r2SCAN gives alpha-gadolinium metaborate a calculated a_V (lowest direct gap) of -7.71 eV, a d(log moment)/d(log volume) of 0.01 and a B of 124 GPa.

r2SCAN predicts that CuAlGeSe4 in I-4 has a calculated a_V (lowest direct gap) of -2.84 eV and a B of 45.3 GPa.